Computed values

LaZn3In (space group Cmme), (110) surface
functional: r²SCAN
r2SCAN E_ads(NH₃, molecular): -0.88 eV

BaAu₃In₃ (space group #59), (121) face
functional: r²SCAN
r2SCAN E_ads(NH₃, molecular): -0.75 eV

Tm₂V₃Ge₄ (space group #14), (100) face
functional: r²SCAN
r2SCAN E_ads(NH₃, molecular): -1.22 eV

Tb₃InS (space group #62), (201) face
functional: r²SCAN
r2SCAN E_ads(NH₃, molecular): -1.18 eV